{"compound": "F-decorated O vacancy close to the interface of Si₄O₅N₂ on Si(001)", "system": "depth in a-Si₄O₅N₂ = 0.3 Å, relative to interface 1", "method": "HSE06", "remark": "one site in one model; its depth differs with its charge; not checked against measurements", "binding energy (positive if bound) relative to interstitial F 4.7 Å into the amorphous Si4O5N2 (Fermi level at the VBM of Si) [eV]": 1.92}